Simulation summary

PET-OMat-S (machine-learned potential) predicts that HfNb3 [P4/mmm] has a cell volume per atom of 19.3 Å³/atom.
GFN1-xTB (tight binding) gives Mo4Se7Te [Pm] (remark: doubtful: it relaxed to a cell whose proportions differ from the given one's by over 8%) a lowest zone-center optical phonon frequency (negative if imaginary) of 26.07 1/cm.